First-principles data

AsSBr in P21/c | HSE06 | computed smallest direct gap 2.92 eV | computed band gap with SOC 2.75 eV [experiment: AsSBr (phase not stated): optical gap 2.67 eV (absorption edge)]
Ag3Cl2F6Ru in C2/m | r2SCAN | computed smallest direct gap 0.52 eV